amorphous Ga-Zn oxide (Ga:Zn = 2:1), Zn atom (neighbours O at 1.94, 1.98, 2.05, 2.22 and 2.27 Å; nearest metal Ga at 3.12 Å; 3.34 Å from the defect) at an O vacancy with one H 3.6 Å away (charge 0; as H on metal; the missing O was bonded to 2 Ga and 1 Zn; the metals nearest to the vacant site are Ga at 1.6 Å, Ga at 1.8 Å, Zn at 2.1 Å, Ga at 3.2 Å and Ga at 3.3 Å) by HSE06 on r2SCAN geometries (remark: a learned potential made the glass; this form is never the stable one in HSE06) → integrated s spin density within the atom's PAW sphere 0.003 electrons, p spin population ρp inside the atom's PAW sphere 0.003 electrons, d contribution to the atomic spin moment inside the PAW sphere 0.003 electrons
amorphous InGaZnO4, O atom (neighbours Ga at 1.90 Å (which has 5 O), Ga at 1.94 Å (5 O), Ga at 2.07 Å (5 O), In at 2.17 Å (5 O); 2.34 Å from the defect) at an O vacancy with one H 2.9 Å away (charge 0; as H on metal; the missing O was bonded to 3 In and 1 Ga; the metals nearest to the vacant site are In at 1.8 Å, In at 2.2 Å, Ga at 2.2 Å, In at 3.4 Å and In at 3.6 Å) by LAK on r2SCAN geometries (remark: a learned potential made the glass; it may ionize in a larger cell; this form is never the stable one in HSE06) → integrated s spin density within the atom's PAW sphere 0.007 electrons, p spin population ρp inside the atom's PAW sphere 0.048 electrons